With r2SCAN+rVV10 with HSE06 band edges, we obtain for Fm-3m Mg2Sn(110) on Fm-3m BaTe(100) a valence band offset (Mg₂Sn relative to BaTe) of 1.79 eV and a conduction band offset (Mg₂Sn relative to BaTe) of -0.216 eV.

With r2SCAN+rVV10 with HSE06 band edges, we obtain for the orthorhombic ZrGeTe₄(010)/tetragonal SnO₂(100) interface a valence band offset (ZrGeTe₄ relative to SnO₂) of 3.18 eV and a conduction band offset (ZrGeTe₄ relative to SnO₂) of 0.970 eV.

With r2SCAN+rVV10 with HSE06 band edges, we obtain for the palmierite-type Sr₃V₂O₈(011̄2)/tetragonal CdZnTe₂(100) [zincblende (110)] interface a valence band offset (Sr₃V₂O₈ relative to CdZnTe₂) of -2.76 eV and a conduction band offset (Sr₃V₂O₈ relative to CdZnTe₂) of 0.947 eV.

With r2SCAN+rVV10 with HSE06 band edges, we obtain for the 4H SiC(0001)B/trigonal CaMg₂N₂(0001) interface, fit 2 a valence band offset (SiC relative to CaMg₂N₂) of -0.761 eV and a conduction band offset (SiC relative to CaMg₂N₂) of -0.926 eV.